rhodium [Fm-3m], (111) cleavage with W replacing Rh atoms at the fracture plane, tungsten sheet concentration 4.0/nm², equivalent to 1 in every 4 primitive planar cells, neutral supercell, split at an interlayer distance of 2.19 Å; DFT (r2SCAN) (remark: this method missed its lab check; r2SCAN probably overstates the clean faces' magnetism); E_seg per W atom (bulk → relaxed cleavage surface, negative values weaken cohesion) 0.59 eV; relative change in relaxed cleavage energy compared with the pristine crystal 8.4 %
luzonite-type Ga3AlAs4, lead on the gallium site (PbGa), alloy with an ordered atomic arrangement; DFT (r2SCAN); number of unpaired electrons (q = +1) 0.0; number of unpaired electrons (q = 0) 1; number of unpaired electrons (q = -1) 0.0; local magnetic moment on the Pb atom in charge state 0, within its PAW sphere 0.09 μ_B